First-principles data

monoclinic CoSeCl (space group C2/m, no. 12) was studied in r2SCAN+rVV10, where its lattice parameter along the a axis equals 12.55 Å, its cell length b equals 3.341 Å, its unit cell dimension c equals 6.001 Å, its calculated density equals 5.091 g/cm^3, its average nearest-neighbor distance equals 2.323 Å and its β (conventional cell) equals 116.0 degrees.

Within PBEsol, monoclinic potassium lithium rhodium oxide (K2Li2RhO4) (space group C2/m, no. 12) is found to have a lattice parameter along the a axis of 11.64 Å, a cell length b of 3.238 Å, a unit cell dimension c of 5.927 Å, a calculated density of 4.066 g/cm^3, an average nearest-neighbor distance of 2.052 Å and a β (conventional cell) of 108.7 degrees.